Computed values

PET-OMAD-S (machine-learned potential) run on Ga5P2As2Sb [R3m], +1% (10-10) biaxial strain (remark: without LO-TO splitting) finished: highest phonon wavenumber at q = 0 (without LO–TO splitting) = 345 1/cm